Calculated properties

SiGe (F-43m) with Cd on 1.56% of the Si sites (3.7×10²⁰ cm⁻³), ordered alloy, periodic array of neutral dopants, at the undoped r2SCAN lattice, no spin-orbit coupling / TASK on r2SCAN geometries (remark: not checked against measurements; its carriers are neither clearly free nor bound) / CBM shift upon doping, with host-core alignment: 0.037 eV / unfolded weight at the conduction band edge E_c: 98 % / CBM weight on Cd: 0.3 % / E_c(minority spin) − E_c(majority spin): 0.003 eV
4H-SiC, S–N defect pair (S_C–Nᵢ), 4H polytype, charge 0, spin 1/2, on the hexagonal site of C, about C1 symmetry, nucleus: S with 1 N at 1.59 Å and 3 Si at 2.07 to 2.37 Å, part of the defect, 2.14 Å from the atom with the most spin / r2SCAN on HSE06 geometries (remark: this charge is never the stable one; the isotropic part lacks core polarization) / isotropic hyperfine parameter a for ³³S: 33.1 MHz / dipolar part T of the ³³S hyperfine tensor (A∥ = A_iso + 2T): 2.08 MHz